DFT results

## a-InGaZnO₄ (cooling rate 3 K/ps), Ga atom (bonded to 5 O; 3.92 Å from the defect) (the higher in coupling of 2 such) at interstitial H (charge -1; as H on metal; nearest metals Ga at 1.7 Å, Zn at 1.9 Å, Ga at 2.4 Å, Ga at 2.6 Å and Ga at 3.2 Å)
r²SCAN results
remark: such values missed their lab check; a learned potential made the glass; usually not the lowest form at this charge
nuclear quadrupole coupling constant C_Q of ⁷¹Ga: 7.6 MHz
η (EFG): 0.73